Calculated properties

O interstitial near the amorphous SiO₂/amorphous InGaZnO₄ interface, 1.8 Å into the amorphous InGaZnO4 from interface 1, bonded to 1 In + 1 Si + 1 Zn at charge +2, bonded to 1 In + 1 Si + 1 Zn at charge -2, Fermi level at the VBM of amorphous InGaZnO4, against O2 molecules by HSE06 hybrid DFT (remark: one site in one model; the defect moves or rebonds away from this site; not converged with the cell's size; not checked against measurements) -> E^f (q = +1) -0.73 eV, E^f (q = 0) 0.92 eV
Ge DB backed by three Ge atoms near the Ge(001)/GeO₂ interface, 1.5 Å into the Ge from interface 2, total charge 0, reaction: Ge• + H2O → Ge-OH + H by LC-ωPBE (remark: one path at one site in one model; more than one step, with one saddle converged; not checked against measurements) -> Ea (forward) 1.51 eV
amorphous InZnO_x (In/Zn = 5/1), In atom (bonded to 4 O and 1 H; to 5 O without the defect; 2.00 Å from the defect) at an O vacancy holding one H (charge +1; as H on metal; the missing O was bonded to 2 In and 1 Zn; nearest metals Zn at 1.9 Å, In at 2.2 Å, In at 2.5 Å, Zn at 3.2 Å and In at 3.2 Å) by r2SCAN meta-GGA (remark: not checked against measurements; a learned potential made the glass; without the cell's charged background, about 0.2 eV higher per unit of positive charge; with the core hole its sign may differ) -> initial-state In 1s core-level binding energy shift relative to the In average in the defect-free film 0.37 eV, ΔEB(In 1s, initial state) with respect to the same site in the defect-free cell 0.49 eV
pristine Ru(0001) slab, band of the symmetric C-H stretch of CH3 bonded to Ga (2 modes per cell) at the reacting site after the step GaMe3 → GaMe2* + Me*, 1.0 nm² cell by rev-vdW-DF2 (remark: the product may have lower forms) -> average interatomic distance in the bonds that stretch 1.102 Å
gaseous Hf(NMe2)3(OSiH3)⁻, doublet, anion of: tris(dimethylamido)(siloxo)hafnium by ωB97X-D3(BJ) (remark: the ion is at best metastable) -> zero point energy (ZPE) 7.414 eV
InAlP₂ in No. 115, Ce atom occupying an Al lattice site (Ce_Al) by DD-RSH-CAM -> d_min(Ce–P), q = 0 2.75 Å, off-center displacement of Ce (charge state 0) 0.03 Å
monoclinic ZrO2 in P21/c, C on O's site next to Nb on Zr's site, charge -2, spin 1/2, on the O site with 4 Zr at a mean 2.21 Å, about C1 symmetry, nucleus: O with 3 Zr at 2.14 to 2.25 Å and 1 Nb at 2.20 Å, 2.2 Å from the atom with the most spin by r2SCAN on HSE06 geometries (remark: in a test radical the isotropic part was over 25% off the all-electron value) -> isotropic hyperfine parameter a for ¹⁷O -5.13 MHz, uniaxial hyperfine constant b of the oxygen-17 nucleus (A∥ = a + 2b) -3.85 MHz
amorphous SiO₂ with 4.1 OH/nm², band of the O-H stretch of hydrogen-bonded OH bonded to Si (one mode per cell) at the reacting site before the step O-H* + O-Ru(EtCp)* → (O)2Ru* + EtCpH (earlier: Ru(EtCp)(dmpd) binds at O-H and loses dmpd as Hdmpd; dmpd = 2,4-dimethylpentadienyl), 1.5 nm² cell by rev-vdW-DF2 (remark: such values missed their lab check in r2SCAN+rVV10; one small patch, and a learned potential made the glass) -> harmonic normal-mode frequency 2647 cm-1
atomic H adsorbed on Si-terminated tetragonal WSi2(112) precovered with 9.6 Cl per nm², 1.24 nm² cell by optB88-vdW//rev-vdW-DF2 (remark: the same calculation in rev-vdW-DF2 missed its lab check on clean surfaces; the surface itself rearranges; the layer rearranges into a lower form than its reference; the search may have missed a lower arrangement of the layer; may include a further rebuilding of the surface) -> formation energy E_f with respect to gaseous H₂ -0.08 eV, adsorption energy penalty vs. the clean surface (positive = weaker binding) 0.50 eV
Ni(cyclo[CCHCHCHCH])Cp adsorbed on Ni/Si-terminated NiSi(010) (axes b < a < c) by rev-vdW-DF2 (remark: this method missed its lab check; an adsorbate's ring lies on the surface, and has nearly left its metal) -> E_form (ref. Ni(s), CH₄(g), H₂(g)) 9.48 eV
SiH3 adsorbed on Ni-terminated δ-Ni2Si(100) (axes b < a < c) precovered with 2.9 PF3 per nm², 1.05 nm² cell by RPBE//rev-vdW-DF2 (remark: the same calculation in rev-vdW-DF2 missed its lab check on clean surfaces; the layer rearranges into a higher form than its reference, and a lower one may exist) -> energy of formation from SiH₄(g) and H₂(g) -0.90 eV, adsorption energy penalty vs. the clean surface (positive = weaker binding) 0.40 eV
gaseous ZnClI, name: chloroiodozinc by binary-encounter-Bethe (BEB) theory on G0W0 levels//ωB97X-D3(BJ) (remark: not checked against measurements) -> ⟨σ_ion v⟩ for Maxwellian electrons at kT_e = 2 eV 3.7e-16 m³/s, ⟨σ_ion v⟩ for Maxwellian electrons at kT_e = 3 eV 3e-15 m³/s, ⟨σ_ion v⟩ for Maxwellian electrons at kT_e = 5 eV 1.9e-14 m³/s, ⟨σ_ion v⟩ for Maxwellian electrons at kT_e = 10 eV 9e-14 m³/s
hydrogen-terminated Si(111) surface, neutral S atom on Si's site, 1.15 nm² cell by RPBE//r2SCAN+rVV10 (remark: r2SCAN+rVV10 missed its lab check) -> energy of segregation from the 8th to the 2nd atomic layer (negative when favoured) 0.13 eV, E_seg(8→3) (negative = favourable) 0.06 eV, 8th-to-top-layer segregation energy including loss of the site's H as ½ H₂(g), negative if favoured -1.43 eV
a Si vacancy near the interface of SiO2 on relaxed Si0.75Ge0.25(001), 1.2 Å into the Si0.75Ge0.25 from interface 1, at a site bonded to 1 Ge + 1 O + 2 Si, Fermi level at the VBM of Si0.75Ge0.25, against Si by HSE06 hybrid DFT (remark: one site in one model; includes a wider rearrangement of the stack; its rebonding leaves an atom further out short of a bond; not converged with the cell's size; not checked against measurements) -> E^f (q = -1) 3.54 eV, E^f (q = -2) 4.52 eV
H migration (outward) at NiAl(100) (Al termination), the most weakly bound atom of an adsorbed layer of 10.6 H atoms/nm² (7 per cell), with the others left on the surface, from its most stable site 2.15 to 4.3 Å deep to that up to 2.15 Å deep, no tunneling by r2SCAN+rVV10 + harmonic transition-state theory on rescaled rev-vdW-DF2 geometries and vibrations (remark: not checked against measurements) -> log10 k (k in s⁻¹) at 200 °C 6.7, log10 k (k in s⁻¹) at 300 °C 7.8, log10 k (k in s⁻¹) at 400 °C 8.6
zinc-blende GaAs in F-43m, Te on As's site, charge +1, atom: Ga with 3 As at 2.43 Å and 1 Te at 2.68 Å, 2.7 Å from the defect by PBEsol ΔSCF on r2SCAN geometries (remark: such values missed their lab check, which had only other elements; one k-point can split like atoms by about 0.3 eV) -> Ga 2p binding energy shift with respect to the pristine bulk 0.43 eV